DFT results

At the DD-RSH-CAM level, C16H16N2Te4 in P-1, triclinic shows a calculated direct gap Eg,dir of 1.855 eV.
According to HSE06, ordered BaCaZnAs0.5P0.5Bi in Cm, monoclinic has a calculated direct gap Eg,dir of 0.842 eV.
At the BLYP level, ordered Mg0.5Cd0.5Se0.25Te0.75 in Amm2, orthorhombic shows a calculated direct gap Eg,dir of 1.182 eV.
At the B1WC level, AlO8RbSe2 in P-3m1, trigonal (at 12 GPa) shows a calculated direct gap Eg,dir of 5.241 eV.
According to HSE06@PBE, ordered Cd0.5Hg0.25Zn0.25S in Pm, monoclinic (+1.5% biaxial strain in the (001) plane) has a calculated direct gap Eg,dir of 1.656 eV.
At the GGA-PBEsol level, CdCl6K4 in R-3c, rhombohedral (-1.5% biaxial strain in the (0001) plane) shows a calculated direct gap Eg,dir of 4.165 eV.
According to HSE06, S3Sc2 in Fddd, orthorhombic has a calculated direct gap Eg,dir of 2.036 eV and a median of the energy distribution of optical transitions of 5.597 eV. Measurements on it find a band gap of 2.8 eV.
According to MN12-SX, Al4GeS10Zr in Amm2, orthorhombic (+1% biaxial strain in the (100) plane) has a calculated direct gap Eg,dir of 1.414 eV.
At the HSE06 level, NaCaAs in F-43m (on the lattice of NaCaP) shows a calculated direct gap Eg,dir of 2.691 eV and a median of the energy distribution of optical transitions of 5.112 eV.
At the HSE06 level, Li2Al2SiS6 in Cc shows a calculated direct gap Eg,dir of 4.026 eV and a direction-averaged hole mass mh (harmonic mean) of 0.941 m_0.
At the HSE06+D3 level, Hf2SSe5Sn in P3m1, trigonal (+2% biaxial strain in the (0001) plane, other dimensions held) shows a calculated direct gap Eg,dir of 1.903 eV, a direction-averaged hole mass mh (harmonic mean) of 0.304 m_0, an energy relative to the unstrained structure of 9.187 meV/atom and an average in-plane stress (σxx + σyy)/2 (tensile > 0) of 2.695 GPa.
At the r2SCAN0 level, Na2NbS4V in P-6m2, hexagonal shows a calculated direct gap Eg,dir of 1.407 eV.